CrIr3 in #221 / PET-OMat-S (machine-learned potential) / V/N 13.9 Å³/atom
PtAu2Zn in P4mm / r2SCAN / V/N 15.9 Å³/atom
Mo3Ag in #10 / PBEsol / V/N 15.7 Å³/atom
ZrInSeS in R3m / HSE06 / V/N 24.5 Å³/atom
Co9NiIr2 in #189 / PBEsol / V/N 11.1 Å³/atom
ZrTiGe2O8 in #71 / PBEsol / V/N 10.5 Å³/atom
Ni2Ga2Sn in #164 / PET-OMat-S (machine-learned potential) / V/N 15.7 Å³/atom
TaWRe2P4 in #42 / r2SCAN / V/N 14.5 Å³/atom
SnHgS2 in #166 / PBEsol / V/N 24.7 Å³/atom
TiAg3 in #194 / EAM (force field) / V/N 17.4 Å³/atom
AlBN2 in #7, +0.5% [001] uniaxial strain / rev-vdW-DF2 / V/N 9.1 Å³/atom
BaSr2Cu3O6 in #12 / r²SCAN+D3(BJ)-ATM / V/N 13.7 Å³/atom